We ran r2SCAN on ReB [Cmcm, orthorhombic] and found that its calculated density is 16.29 g/cc, its cohesive energy is 6.95 eV per atom and its DOS at E_F is 0.43 per eV per atom.

We ran r2SCAN on O3-sodium chromite and found that its net magnetization is 0.00 μB per atom.

When Lu₂NpSc₂Pt₅ [Cmcm, orthorhombic] is calculated with r2SCAN, the volume is 20.3 Å³/atom.

When MnTh2N2 [I4/mmm] (no spin) is calculated with r2SCAN+rVV10, the ΔH_f is -0.44 eV per atom.

We ran r2SCAN on Rb2KAgF6 [P21/c] and found that its calculated density is 3.88 g/cc, its formation energy ΔE_cp relative to the most competing phases is -31 meV atom⁻¹ and its cohesive energy is 3.39 eV per atom.

When Na₂Sb₃F₁₁ [C2/m, monoclinic] is calculated with r2SCAN+rVV10, the calculated VBM–CBM gap is 2.50 eV.

When LiBa₂AuSb₂ [Pmmn, orthorhombic] is calculated with r2SCAN+rVV10, the ΔH_f is -1.10 eV per atom.

When MgBe₃SiC₃ [P2₁/m, monoclinic] (compare: mixture) is calculated with PBEsol, the PBEsol equilibrium volume is 8.45 Å³/atom and the formation energy calculated with the PBEsol functional is -0.148 eV per atom.